Relaxed structures from a DFT study of Se on Os's site at the I2 stacking fault on (0001) in Os (P63/mmc)

They can include metastable forms and reference structures, such as a clean host or a free molecule. Learned potentials proposed many of the starting structures, and made any amorphous part.

A guest at one site (Os143Se), relaxed in r2SCAN:
144
Lattice="8.2144 -4.7426 0 0 9.4852 0 -1.3691 -0.7904 25.9871" pbc="T T T"
Se 8.206 4.737 0.12
Os 2.729 -1.577 2.107
Os 5.47 -1.584 2.126
Os 4.107 0.797 2.126
Os 6.849 0.786 2.127
Os -0.001 3.152 2.107
Os 2.743 3.158 2.126
Os 5.483 3.166 2.107
Os 1.363 5.529 2.126
Os 4.105 5.538 2.127
Os 6.81 -3.934 2.158
Os 1.4 0.808 2.156
Os -0.002 7.865 2.158
Os 4.104 -2.371 4.28
Os 6.847 -2.364 4.292
Os -0.001 -0.001 4.262
Os 2.743 -0.005 4.289
Os 5.475 -0.001 4.281
Os 1.367 2.378 4.289
Os 4.108 2.372 4.283
Os 6.837 2.368 4.291
Os -0.001 4.74 4.28
Os 2.737 4.742 4.281
Os 5.469 4.737 4.291
Os 1.376 7.112 4.292
Os 6.845 -3.952 6.449
Os 2.739 -1.58 6.445
Os 5.475 -1.58 6.448
Os 4.108 0.79 6.449
Os 6.846 0.79 6.45
Os 0.001 3.162 6.445
Os 2.739 3.163 6.449
Os 5.477 3.162 6.444
Os 1.37 5.532 6.448
Os 4.107 5.534 6.45
Os 0 7.904 6.449
Os 1.369 0.791 6.45
Os 4.107 -2.37 8.588
Os 6.846 -2.37 8.591
Os 0.001 0 8.579
Os 2.739 0 8.59
Os 5.477 0 8.585
Os 1.37 2.372 8.59
Os 4.109 2.372 8.589
Os 6.845 2.373 8.59
Os 0.001 4.742 8.588
Os 2.739 4.743 8.585
Os 5.478 4.742 8.59
Os 1.37 7.114 8.591
Os 6.839 -3.948 10.747
Os 2.731 -1.584 10.743
Os 5.474 -1.585 10.745
Os 4.102 0.792 10.746
Os 6.844 0.79 10.748
Os -0.006 3.157 10.743
Os 2.737 3.157 10.746
Os 5.469 3.157 10.743
Os 1.365 5.533 10.745
Os 4.107 5.532 10.748
Os 0 7.897 10.747
Os 1.367 0.789 10.751
Os 5.476 -3.16 12.996
Os 1.371 -0.785 12.997
Os 4.114 -0.785 13.001
Os 6.847 -0.783 12.999
Os 0.006 1.579 12.997
Os 2.737 1.58 12.995
Os 5.482 1.579 12.998
Os 1.377 3.956 13.001
Os 4.108 3.959 12.998
Os 6.853 3.957 13.011
Os 0.001 6.323 12.996
Os 2.746 6.321 12.999
Os 4.106 -2.371 15.158
Os 6.845 -2.371 15.159
Os -0.001 0 15.156
Os 2.738 0 15.158
Os 5.476 -0.001 15.157
Os 1.369 2.371 15.158
Os 4.108 2.371 15.159
Os 6.845 2.371 15.155
Os 0 4.741 15.158
Os 2.737 4.742 15.157
Os 5.476 4.742 15.155
Os 1.369 7.114 15.159
Os 5.477 -3.161 17.29
Os 1.369 -0.791 17.291
Os 4.107 -0.79 17.297
Os 6.845 -0.792 17.294
Os -0.001 1.581 17.291
Os 2.74 1.582 17.293
Os 5.476 1.582 17.291
Os 1.369 3.952 17.297
Os 4.108 3.952 17.291
Os 6.846 3.952 17.307
Os 0.001 6.324 17.29
Os 2.737 6.324 17.294
Os 4.107 -2.371 19.461
Os 6.847 -2.373 19.471
Os 0.003 0.002 19.462
Os 2.739 0.002 19.46
Os 5.479 0 19.46
Os 1.372 2.371 19.46
Os 4.111 2.373 19.471
Os 6.847 2.37 19.461
Os 0 4.742 19.461
Os 2.74 4.744 19.46
Os 5.475 4.744 19.461
Os 1.368 7.116 19.471
Os 5.477 -3.156 21.616
Os 1.375 -0.792 21.615
Os 4.109 -0.79 21.618
Os 6.846 -0.793 21.624
Os 0.002 1.587 21.615
Os 2.741 1.583 21.623
Os 5.474 1.578 21.616
Os 1.37 3.953 21.618
Os 4.103 3.951 21.616
Os 6.847 3.953 21.637
Os 0.005 6.322 21.616
Os 2.737 6.326 21.624
Os 0.016 0.009 23.734
Os 6.846 2.355 23.735
Os 5.462 4.751 23.735
Os 4.102 -2.37 23.77
Os 6.846 -2.39 23.788
Os 2.742 0.004 23.77
Os 5.478 -0.005 23.77
Os 1.375 2.373 23.77
Os 4.124 2.381 23.788
Os -0.001 4.737 23.77
Os 2.735 4.747 23.77
Os 1.353 7.123 23.788
Os 5.456 -3.115 25.94
Os 1.419 -0.796 25.94
Os 4.107 -0.791 25.945
Os 6.845 -0.784 25.942
Os 5.446 1.54 25.941
Os 0.021 1.627 25.94
Os 2.733 1.578 25.942
Os 4.056 3.947 25.941
Os 1.368 3.952 25.945
Os 0.031 6.282 25.94
Os 2.743 6.32 25.942

A guest at one site (Os143Se), relaxed in r2SCAN:
144
Lattice="8.2144 -4.7426 0 0 9.4852 0 -1.3691 -0.7904 25.9871" pbc="T T T"
Os 6.795 -3.947 2.113
Os 2.758 -1.624 2.112
Os 5.471 -1.577 2.112
Os 4.157 0.796 2.113
Os 6.844 0.789 2.114
Os -0.028 3.2 2.112
Os 2.768 3.202 2.113
Os 5.482 3.165 2.112
Os 1.369 5.526 2.112
Os 4.105 5.532 2.114
Os -0.02 7.858 2.113
Se 1.352 0.781 2.187
Os 4.112 -2.37 4.286
Os 6.857 -2.378 4.269
Os -0.03 -0.017 4.323
Os 2.766 -0.016 4.322
Os 5.477 -0.006 4.287
Os 1.37 2.403 4.322
Os 4.096 2.364 4.268
Os 6.84 2.373 4.287
Os 0.004 4.746 4.286
Os 2.734 4.746 4.287
Os 5.475 4.737 4.287
Os 1.369 7.127 4.269
Os 5.48 -1.583 6.448
Os 1.37 0.791 6.432
Os 5.474 3.16 6.45
Os 1.369 5.537 6.448
Os 6.84 -3.947 6.458
Os 2.737 -1.587 6.459
Os 4.113 0.796 6.458
Os 6.846 0.791 6.451
Os -0.006 3.164 6.459
Os 2.746 3.164 6.458
Os 4.108 5.533 6.451
Os 0.002 7.897 6.458
Os 4.11 -2.371 8.589
Os 6.846 -2.371 8.586
Os 0.001 0 8.588
Os 2.739 0.001 8.589
Os 5.477 0 8.59
Os 1.37 2.372 8.589
Os 4.108 2.372 8.586
Os 6.846 2.372 8.59
Os 0.002 4.745 8.589
Os 2.739 4.743 8.59
Os 5.477 4.743 8.59
Os 1.37 7.114 8.586
Os 5.469 -1.578 10.75
Os 1.362 0.787 10.733
Os 6.839 0.787 10.744
Os 1.368 5.525 10.75
Os 4.101 5.529 10.744
Os 6.845 -3.962 10.755
Os 2.74 -1.58 10.756
Os 4.105 0.782 10.755
Os 0.001 3.163 10.756
Os 2.73 3.164 10.755
Os 5.477 3.162 10.753
Os -0.008 7.909 10.755
Os 5.486 -3.158 13.004
Os 1.377 -0.797 13.001
Os 4.108 -0.789 12.995
Os 6.852 -0.796 13
Os -0.002 1.591 13.001
Os 2.745 1.585 13.005
Os 5.475 1.588 12.999
Os 4.113 3.947 12.999
Os 1.37 3.952 12.995
Os 6.846 3.952 12.995
Os 0.008 6.33 13.004
Os 2.737 6.332 13
Os 4.107 -2.373 15.16
Os 6.845 -2.372 15.159
Os -0.001 -0.001 15.165
Os 2.737 0 15.16
Os 5.475 -0.001 15.161
Os 1.369 2.37 15.16
Os 4.106 2.371 15.159
Os 6.845 2.37 15.159
Os -0.002 4.743 15.16
Os 2.737 4.742 15.161
Os 5.475 4.743 15.159
Os 1.368 7.114 15.159
Os 5.476 -3.163 17.301
Os 1.368 -0.79 17.296
Os 4.107 -0.791 17.297
Os 6.844 -0.79 17.299
Os 0 1.579 17.296
Os 2.737 1.58 17.301
Os 5.477 1.58 17.298
Os 1.369 3.952 17.297
Os 4.107 3.953 17.298
Os 6.846 3.952 17.294
Os -0.001 6.323 17.301
Os 2.738 6.322 17.299
Os 4.109 -2.371 19.463
Os 6.846 -2.372 19.459
Os 0.001 0 19.478
Os 2.738 0.001 19.46
Os 5.477 0.001 19.468
Os 1.369 2.37 19.46
Os 4.107 2.371 19.461
Os 6.847 2.373 19.46
Os 0.001 4.744 19.463
Os 2.739 4.743 19.468
Os 5.478 4.743 19.46
Os 1.369 7.114 19.459
Os 5.478 -3.161 21.63
Os 1.371 -0.791 21.623
Os 4.109 -0.791 21.62
Os 6.847 -0.789 21.622
Os 0.001 1.582 21.623
Os 2.739 1.581 21.631
Os 5.476 1.581 21.621
Os 1.37 3.953 21.62
Os 4.108 3.952 21.621
Os 6.846 3.952 21.623
Os 0.001 6.324 21.63
Os 2.74 6.324 21.622
Os 4.11 -2.372 23.779
Os 6.841 -2.369 23.769
Os 0.001 0 23.795
Os 2.744 0.002 23.77
Os 5.477 0 23.777
Os 1.374 2.375 23.77
Os 4.106 2.37 23.777
Os 6.845 2.366 23.771
Os 0.001 4.745 23.779
Os 2.739 4.743 23.777
Os 5.472 4.745 23.771
Os 1.369 7.109 23.769
Os 2.744 -3.161 25.932
Os 5.492 -3.17 25.948
Os 1.391 -0.8 25.895
Os 4.11 -0.795 25.932
Os 0.002 1.604 25.895
Os 2.724 1.573 25.949
Os 5.472 1.582 25.932
Os 4.106 3.948 25.932
Os 6.826 3.941 25.896
Os -1.365 3.957 25.932
Os 1.367 3.956 25.932
Os 0.001 6.341 25.948

A guest at one site (Os143Se), relaxed in r2SCAN:
144
Lattice="8.2144 -4.7426 0 0 9.4852 0 -1.3691 -0.7904 25.9871" pbc="T T T"
Os 6.841 -3.951 2.101
Os 2.737 -1.585 2.101
Os 5.478 -1.582 2.107
Os 1.368 0.79 2.125
Os 4.111 0.791 2.101
Os 6.844 0.79 2.104
Os -0.004 3.163 2.101
Os 2.741 3.164 2.101
Os 5.474 3.16 2.105
Os 1.368 5.535 2.107
Os 4.107 5.532 2.104
Os -0.002 7.9 2.101
Os -0.017 -0.01 4.226
Os 2.754 -0.009 4.225
Os 1.369 2.389 4.225
Os 4.113 -2.371 4.26
Os 6.859 -2.38 4.275
Os 5.478 -0.006 4.26
Os 4.093 2.363 4.275
Os 6.838 2.372 4.259
Os 0.003 4.747 4.26
Os 2.734 4.747 4.26
Os 5.474 4.736 4.259
Os 1.369 7.13 4.275
Os 6.796 -3.947 6.435
Os 2.76 -1.629 6.436
Os 5.473 -1.579 6.439
Os 4.159 0.796 6.436
Os 6.846 0.791 6.444
Os -0.03 3.205 6.436
Os 2.769 3.204 6.436
Os 5.481 3.164 6.44
Os 1.369 5.529 6.439
Os 4.109 5.533 6.444
Os -0.021 7.859 6.435
Se 1.376 0.794 6.61
Os 4.115 -2.371 8.594
Os 6.855 -2.376 8.576
Os -0.03 -0.017 8.622
Os 2.769 -0.016 8.622
Os 5.481 -0.005 8.595
Os 1.371 2.406 8.622
Os 4.101 2.368 8.577
Os 6.841 2.372 8.595
Os 0.004 4.749 8.594
Os 2.736 4.749 8.595
Os 5.475 4.738 8.595
Os 1.37 7.125 8.576
Os 5.472 -1.581 10.747
Os 1.364 0.787 10.72
Os 1.367 5.529 10.747
Os 6.833 -3.959 10.764
Os 2.743 -1.587 10.765
Os 4.116 0.781 10.763
Os 6.839 0.787 10.756
Os -0.003 3.169 10.765
Os 2.735 3.174 10.763
Os 5.474 3.16 10.751
Os 4.102 5.529 10.756
Os -0.012 7.897 10.764
Os 5.487 -3.16 13.006
Os 1.373 -0.799 13.007
Os 4.11 -0.789 12.999
Os 6.853 -0.793 13.004
Os -0.006 1.588 13.007
Os 2.75 1.588 13.009
Os 5.472 1.583 13.002
Os 4.107 3.947 13.002
Os 1.372 3.953 12.999
Os 6.85 3.955 13
Os 0.007 6.332 13.006
Os 2.74 6.332 13.004
Os 4.106 -2.372 15.166
Os 6.845 -2.372 15.164
Os 0 0 15.164
Os 2.736 0 15.161
Os 5.476 -0.001 15.168
Os 1.368 2.37 15.161
Os 4.107 2.371 15.165
Os 6.844 2.37 15.166
Os -0.001 4.742 15.166
Os 2.737 4.743 15.168
Os 5.474 4.742 15.166
Os 1.368 7.114 15.164
Os 5.476 -3.163 17.303
Os 1.368 -0.79 17.303
Os 4.106 -0.79 17.301
Os 6.844 -0.79 17.303
Os 0 1.58 17.303
Os 2.736 1.58 17.304
Os 5.476 1.579 17.302
Os 1.369 3.951 17.301
Os 4.106 3.953 17.302
Os 6.846 3.953 17.301
Os -0.001 6.324 17.303
Os 2.738 6.322 17.303
Os 4.108 -2.371 19.469
Os 6.846 -2.371 19.467
Os 0 0 19.477
Os 2.739 0 19.467
Os 5.476 0 19.47
Os 1.37 2.372 19.467
Os 4.108 2.372 19.466
Os 6.846 2.372 19.468
Os 0.001 4.743 19.469
Os 2.738 4.742 19.47
Os 5.477 4.742 19.468
Os 1.37 7.114 19.467
Os 5.476 -3.161 21.628
Os 1.369 -0.79 21.625
Os 4.108 -0.791 21.627
Os 6.846 -0.79 21.627
Os 0 1.581 21.625
Os 2.739 1.581 21.629
Os 5.477 1.581 21.626
Os 1.369 3.953 21.627
Os 4.108 3.952 21.626
Os 6.846 3.953 21.625
Os 0 6.323 21.628
Os 2.739 6.323 21.627
Os 4.107 -2.372 23.779
Os 6.845 -2.372 23.775
Os 0 0 23.79
Os 2.737 0.001 23.775
Os 5.476 0 23.782
Os 1.369 2.37 23.775
Os 4.107 2.371 23.778
Os 6.846 2.372 23.776
Os 0 4.743 23.779
Os 2.738 4.743 23.782
Os 5.477 4.743 23.776
Os 1.368 7.113 23.775
Os 5.477 -3.163 25.944
Os 1.37 -0.791 25.938
Os 4.107 -0.791 25.937
Os 6.846 -0.789 25.937
Os 0 1.582 25.938
Os 2.736 1.58 25.945
Os 5.475 1.581 25.936
Os 1.368 3.952 25.937
Os 4.107 3.951 25.936
Os 6.844 3.952 25.938
Os 0 6.324 25.944
Os 2.739 6.323 25.937

A guest at one site (Os143Se), relaxed in r2SCAN:
144
Lattice="8.2144 -4.7426 0 0 9.4852 0 -1.3691 -0.7904 25.9871" pbc="T T T"
Os 6.844 -3.952 2.11
Os 2.735 -1.58 2.117
Os 5.475 -1.582 2.107
Os 1.37 0.791 2.109
Os 4.106 0.792 2.106
Os 6.845 0.79 2.104
Os -0.001 3.159 2.117
Os 2.739 3.16 2.106
Os 5.478 3.163 2.119
Os 1.368 5.532 2.107
Os 4.107 5.533 2.104
Os -0.001 7.903 2.11
Os 4.104 -2.37 4.271
Os 6.845 -2.366 4.259
Os -0.001 -0.001 4.287
Os 2.744 -0.002 4.26
Os 5.476 0 4.266
Os 1.37 2.377 4.26
Os 4.109 2.372 4.269
Os 6.841 2.367 4.261
Os 0 4.739 4.271
Os 2.738 4.742 4.266
Os 5.47 4.741 4.261
Os 1.374 7.111 4.259
Os 6.83 -3.943 6.396
Os 2.725 -1.573 6.44
Os 5.472 -1.577 6.428
Os 1.386 0.8 6.396
Os 4.113 0.793 6.428
Os 6.845 0.785 6.428
Os 0 3.146 6.44
Os 2.743 3.165 6.428
Os 5.492 3.171 6.441
Os 1.37 5.528 6.428
Os 4.102 5.535 6.428
Os 0 7.886 6.396
Os 4.112 -2.373 8.575
Os 6.833 -2.331 8.583
Se 0.004 0.002 8.65
Os 2.781 -0.009 8.584
Os 5.478 0.001 8.583
Os 6.818 2.34 8.584
Os 1.383 2.413 8.584
Os 4.104 2.37 8.573
Os 0.001 4.747 8.575
Os 2.74 4.744 8.583
Os 5.436 4.734 8.584
Os 1.398 7.083 8.583
Os 2.706 -1.571 10.731
Os -0.007 3.129 10.731
Os 5.495 3.173 10.731
Os 6.766 -3.909 10.821
Os 5.462 -1.599 10.75
Os 1.444 0.833 10.821
Os 4.096 0.81 10.751
Os 6.863 0.786 10.751
Os 2.749 3.142 10.751
Os 1.347 5.53 10.75
Os 4.112 5.55 10.751
Os -0.003 7.814 10.821
Os 5.478 -3.165 12.981
Os 1.352 -0.776 12.996
Os 4.131 -0.779 13.014
Os 6.832 -0.774 13.012
Os 0.004 1.559 12.996
Os 2.729 1.575 12.978
Os 5.479 1.561 13.012
Os 1.391 3.967 13.014
Os 4.091 3.964 13.012
Os 6.867 3.964 13.001
Os -0.002 6.326 12.981
Os 2.746 6.304 13.012
Os 4.1 -2.368 15.168
Os 6.841 -2.372 15.169
Os -0.001 -0.001 15.171
Os 2.738 -0.001 15.168
Os 5.475 -0.001 15.161
Os 1.369 2.372 15.168
Os 4.111 2.373 15.17
Os 6.845 2.369 15.168
Os -0.001 4.735 15.168
Os 2.736 4.742 15.161
Os 5.474 4.743 15.168
Os 1.366 7.11 15.169
Os 5.475 -3.161 17.299
Os 1.369 -0.793 17.304
Os 4.107 -0.79 17.312
Os 6.844 -0.792 17.309
Os -0.002 1.582 17.304
Os 2.738 1.581 17.298
Os 5.475 1.58 17.307
Os 1.369 3.951 17.312
Os 4.106 3.952 17.307
Os 6.843 3.951 17.306
Os 0 6.322 17.299
Os 2.736 6.323 17.309
Os 4.107 -2.371 19.471
Os 6.846 -2.373 19.474
Os -0.001 -0.001 19.468
Os 2.737 0.002 19.47
Os 5.477 0 19.463
Os 1.37 2.37 19.47
Os 4.109 2.372 19.474
Os 6.846 2.372 19.471
Os 0 4.743 19.471
Os 2.738 4.743 19.463
Os 5.478 4.743 19.471
Os 1.368 7.115 19.474
Os 5.477 -3.161 21.627
Os 1.37 -0.79 21.629
Os 4.108 -0.79 21.631
Os 6.845 -0.791 21.629
Os 0.001 1.582 21.629
Os 2.739 1.581 21.626
Os 5.477 1.581 21.629
Os 1.37 3.952 21.631
Os 4.107 3.953 21.629
Os 6.846 3.952 21.639
Os 0.001 6.323 21.627
Os 2.738 6.323 21.629
Os 4.107 -2.371 23.784
Os 6.845 -2.372 23.786
Os 0 0 23.778
Os 2.738 0.001 23.783
Os 5.476 0 23.78
Os 1.37 2.371 23.783
Os 4.108 2.372 23.787
Os 6.846 2.371 23.781
Os 0 4.742 23.784
Os 2.738 4.743 23.78
Os 5.477 4.743 23.781
Os 1.368 7.113 23.786
Os 5.477 -3.161 25.936
Os 1.368 -0.791 25.937
Os 4.107 -0.791 25.943
Os 6.845 -0.792 25.94
Os -0.001 1.58 25.937
Os 2.74 1.582 25.938
Os 5.476 1.582 25.937
Os 1.369 3.952 25.943
Os 4.108 3.951 25.937
Os 0.001 6.324 25.936
Os 2.737 6.324 25.94
Os 6.846 3.952 25.952

A guest at one site (Os143Se), relaxed in r2SCAN:
144
Lattice="8.2144 -4.7426 0 0 9.4852 0 -1.3691 -0.7904 25.9871" pbc="T T T"
Os 6.846 -3.952 2.115
Os 2.738 -1.581 2.111
Os 5.477 -1.582 2.116
Os 1.368 0.79 2.125
Os 4.107 0.791 2.114
Os 6.844 0.79 2.119
Os 0 3.161 2.111
Os 2.738 3.161 2.114
Os 5.475 3.161 2.114
Os 1.369 5.534 2.116
Os 4.106 5.532 2.119
Os 0 7.905 2.115
Os 4.109 -2.37 4.274
Os 6.845 -2.37 4.282
Os 0 0 4.272
Os 2.739 0.001 4.274
Os 5.476 -0.001 4.273
Os 1.37 2.372 4.274
Os 4.108 2.372 4.282
Os 6.844 2.372 4.274
Os 0.002 4.744 4.274
Os 2.737 4.743 4.273
Os 5.476 4.741 4.274
Os 1.37 7.113 4.282
Os 6.847 -3.951 6.435
Os 2.738 -1.581 6.433
Os 5.483 -1.584 6.444
Os 1.369 0.791 6.446
Os 4.108 0.792 6.436
Os 6.847 0.791 6.437
Os 0 3.162 6.433
Os 2.74 3.162 6.436
Os 5.472 3.159 6.441
Os 1.37 5.541 6.444
Os 4.108 5.534 6.437
Os 0.002 7.905 6.435
Os 4.109 -2.371 8.572
Os 6.862 -2.379 8.598
Os -0.014 -0.008 8.568
Os 2.757 -0.011 8.566
Os 5.479 0 8.571
Os 1.369 2.393 8.566
Os 4.093 2.363 8.598
Os 6.845 2.373 8.572
Os 0.002 4.744 8.572
Os 2.74 4.745 8.571
Os 5.478 4.742 8.572
Os 1.37 7.132 8.598
Os 5.474 -1.584 10.739
Se 1.367 0.789 10.661
Os 6.84 0.788 10.738
Os 5.473 3.16 10.739
Os 1.365 5.532 10.739
Os 4.102 5.53 10.738
Os 6.737 -3.966 10.763
Os 2.799 -1.664 10.764
Os 4.207 0.776 10.765
Os -0.041 3.256 10.764
Os 2.776 3.255 10.765
Os -0.067 7.818 10.763
Os 5.504 -3.145 13.011
Os 4.07 -0.769 12.979
Os 6.846 -0.815 13.009
Os 5.455 1.595 13.009
Os 1.369 3.909 12.979
Os 4.108 3.927 13.009
Os 6.887 3.976 12.981
Os 0.029 6.339 13.011
Os 2.718 6.337 13.009
Os 1.372 -0.855 13.057
Os -0.054 1.616 13.057
Os 2.799 1.616 13.056
Os 4.105 -2.371 15.172
Os 6.843 -2.371 15.158
Os -0.001 -0.001 15.174
Os 2.736 0 15.175
Os 5.474 -0.001 15.172
Os 1.368 2.37 15.175
Os 4.106 2.371 15.16
Os 6.845 2.371 15.171
Os -0.001 4.741 15.172
Os 2.736 4.741 15.172
Os 5.476 4.742 15.171
Os 1.369 7.112 15.158
Os 5.475 -3.161 17.31
Os 1.368 -0.79 17.32
Os 4.106 -0.79 17.304
Os 6.843 -0.79 17.309
Os 0 1.58 17.32
Os 2.737 1.58 17.322
Os 5.476 1.581 17.308
Os 1.369 3.951 17.304
Os 4.107 3.952 17.308
Os 6.847 3.953 17.303
Os 0 6.322 17.31
Os 2.737 6.321 17.309
Os 4.108 -2.371 19.479
Os 6.845 -2.371 19.472
Os -0.002 -0.001 19.482
Os 2.74 -0.001 19.479
Os 5.476 0 19.481
Os 1.369 2.373 19.479
Os 4.109 2.372 19.471
Os 6.845 2.372 19.478
Os 0.001 4.744 19.479
Os 2.738 4.743 19.481
Os 5.477 4.742 19.478
Os 1.369 7.113 19.472
Os 5.477 -3.162 21.637
Os 1.37 -0.79 21.638
Os 4.108 -0.79 21.63
Os 6.846 -0.79 21.635
Os 0.001 1.581 21.638
Os 2.739 1.581 21.639
Os 5.476 1.581 21.635
Os 1.37 3.953 21.63
Os 4.107 3.952 21.635
Os 6.846 3.953 21.631
Os 0 6.324 21.637
Os 2.739 6.324 21.635
Os 4.107 -2.371 23.792
Os 6.845 -2.371 23.786
Os -0.001 -0.001 23.792
Os 2.739 0 23.79
Os 5.475 0 23.793
Os 1.369 2.372 23.79
Os 4.107 2.371 23.786
Os 6.845 2.371 23.79
Os 0 4.743 23.792
Os 2.737 4.742 23.793
Os 5.476 4.743 23.79
Os 1.369 7.113 23.786
Os 5.477 -3.163 25.95
Os -1.367 -0.789 25.943
Os 1.368 -0.791 25.947
Os 4.108 -0.79 25.947
Os 6.845 -0.791 25.95
Os 0 1.58 25.947
Os 5.477 1.581 25.949
Os 1.37 3.952 25.947
Os 4.107 3.953 25.949
Os -0.001 6.325 25.95
Os 2.737 6.323 25.95
Os 2.737 1.58 25.951
